Li-Al compound Li₃Al₂ [R-3m, rhombohedral], +3.6% biaxial strain in the (11-20) plane | PBEsol | density of states within about 0.2 eV of the Fermi energy: 0.200 states/eV per atom
Ba-Bi compound Ba₂Bi [I4/mmm, tetragonal], +1% biaxial strain in the (001) plane | PBE | density of states within about 0.2 eV of the Fermi energy: 0.597 states/eV per atom | ΔE vs. the undeformed cell: 0.952 meV per atom | avg. in-plane stress (+ = tension): 0.370 GPa
Pd-Au-Sn compound PdAu₃Sn [P3m1, trigonal] | SCAN | density of states within about 0.2 eV of the Fermi energy: 0.402 states/eV per atom
RuNi2Si6 [P-3m1] | WC | density of states within about 0.2 eV of the Fermi energy: 0.255 states/eV per atom